At the r2SCAN level, the (10-10) surface of Mn3Ni in P63/mmc (ending in 2 Mn over MnNi) shows a vacuum work function of 4.3 eV.
At the HSE06 level, a Li-on-Tl antisite in tetragonal LiTlS in P4/nmm (remark: further charges may be stable) shows a (+2/0) charge transition level above the VBM of 0.16 eV and a (+2/0) charge transition level below the CBM of 1.35 eV.